at 0 K, r2SCAN gives Cu2CdTiS4 (Pc) a largest component of the clamped Pockels tensor of 5.70 pm/V, a maximum clamped electro-optic figure of merit n³r of 172.8 pm/V and a highest ratio of constant-strain n³r to relative permittivity along the field of 12.85 pm/V.

r²SCAN predicts that Ni2CrWO8 (Amm2, orthorhombic) has a volume of 12 Å^3/atom.

r2SCAN+rVV10 predicts that PrYTe2 (R-3m, rhombohedral) has a heat of formation of -1.6 eV atom⁻¹.

Boltzmann equation in PET-MAD, on a structure that the potential relaxed and DFT didn't gives RbMgAs (P4/nmm, tetragonal) (temperature: 300) an average lattice thermal conductivity at 300 K from the Boltzmann transport equation with a machine-learned potential of 3.34 W m-1 K-1, a lattice thermal conductivity (LTC) along the highest-LTC direction, MLFF-based BTE, 300 K of 4.37 W m-1 K-1, a lattice thermal conductivity along the least conductive direction at 300 K (BTE, machine-learned potential) of 1.29 W m-1 K-1, a κ_ph anisotropy ratio (max/min, 300 K, MLFF + BTE) of 3.40, a κ_L,avg (300 K, isotopically pure, BTE, MLIP) of 3.40 W m-1 K-1 and an average fractional linewidth Γ/ω at T = 300 K from the phonon BTE with an ML potential of 1.64 %.

r²SCAN predicts that the (311) facet of Fe3Zn (Fm-3m, cubic) has a surface energy γ of 2.1 J m-2.

r2SCAN+rVV10 predicts that CaNiCo2O6 (Pnma) has a net magnetic moment μ of 0.0 Bohr magnetons per atom.

r²SCAN predicts that GaO (gallium monoxide) (I4/mmm, tetragonal) has a net magnetic moment μ of 0.0 Bohr magnetons per atom.

r²SCAN predicts that Al3BS6 (P21/c, monoclinic) has a heat of formation of -1.0 eV atom⁻¹.